Computed values

compound & symmetry & case & functional & result \\
\hline
RuIr7 intermetallic & Fm-3m, No. 225 & - & OFR2 & DOS within ~0.4 eV of EF 0.960 states/eV per atom \\
Sr2Rh4AgSn3 & P-4m2 & neutral Rh vacancy (site 1 of 3), 30-atom cell & HSE06 & DOS within ~0.4 eV of EF 0.389 states/eV per atom \\
YRhZn intermetallic & P31m, No. 157 & - & PBEsol & DOS within ~0.4 eV of EF 0.513 states/eV per atom \\
La3Pd intermetallic & Cmcm, No. 63 & Pd_La⁰ defect (15-fold site), 24-atom cell & r2SCAN & DOS within ~0.4 eV of EF 1.255 states/eV per atom \\
Ge11 Si1 Sn4 & P3m1, No. 156 & Sb_Sn defect (site 3 of 4), 1 in 12 & PBEsol & DOS within ~0.4 eV of EF 0.212 states/eV per atom \\
MnPd14Cu intermetallic & P4/mmm, No. 123 & Vac_Pd⁰ defect (site 3 of 5), 32-atom cell & r²SCAN+rVV10 & DOS within ~0.4 eV of EF 1.151 states/eV per atom; spin polarization around the Fermi energy -17.41 %; net spin magnetic moment per cell 16.55 μB; largest atomic spin magnetic moment 4.252 μB \\
La2Sr2Zn intermetallic & Fmmm, No. 69 & - & vdW-DF3-opt1 & DOS within ~0.4 eV of EF 1.386 states/eV per atom \\
Zr6MoAg intermetallic & C2/m, No. 12 & - & r²SCAN+SOC & DOS within ~0.4 eV of EF 1.027 states/eV per atom \\